Formula; Symmetry; Functional; Remark; Energy of mixing from PbSe and CdSe in the Fm-3m structure [meV/atom]
CdPb₃Se₄; Pm3̄m, no. 221; PBEsol; doubtful: the cell and its end members may not have kept one structure; 36.92
CdPbSe₂; P4/mmm, no. 123; RPA@r2SCAN; -; 75.38